Calculated properties

## amorphous 1:2:1 indium-gallium-zinc oxide, O atom (neighbours Ga at 1.95 Å (which has 4 O), Zn at 2.07 Å (3 O), Zn at 2.09 Å (5 O), In at 2.11 Å (4 O); 2.42 Å from the defect) at an O vacancy (charge 0; the missing O was bonded to 1 In, 1 Ga and 1 Zn; nearest metals Ga at 1.6 Å, Zn at 1.8 Å, In at 2.5 Å, Zn at 3.2 Å and Ga at 3.3 Å)
HSE06 on r2SCAN geometries results
remark: such values missed their lab check; a learned potential made the glass
quadrupole coupling C_Q of ¹⁷O: 1.89 MHz
field-gradient asymmetry η: 0.35

## monoclinic HfO₂(001) hydroxylated to 7.6 bridging OH/nm², reaction O-TaCl4* + H2O → O-TaCl3(OH)* + HCl (co-reactant's ligand exchange; following O-H* + TaCl5 → O-TaCl4* + HCl; the grafted Ta is bonded to two O of the surface), 1.06 nm² cell
transition-state theory on r2SCAN+rVV10 results
remark: this method missed its lab check on barriers; a higher saddle may lie on the way; the barrier may be largely the molecule's release from another site; the products lie above the transition state
log10 of the rate of crossing the barrier in s⁻¹ (from the gas at 1 Torr, per free site, 300 °C): 3.1
log10 of the rate of crossing the barrier in s⁻¹ (from the gas at 1 Torr, per free site, 400 °C): 3.3
log10 of the rate constant of crossing the barrier in s⁻¹ (from the adsorbed state, 100 °C): -2.4
log10 of the rate constant of crossing the barrier in s⁻¹ (from the adsorbed state, 200 °C): 1.2
log10 of the rate constant of crossing the barrier in s⁻¹ (from the adsorbed state, 300 °C): 3.5
log10 of the rate constant of crossing the barrier in s⁻¹ (from the adsorbed state, 400 °C): 5.1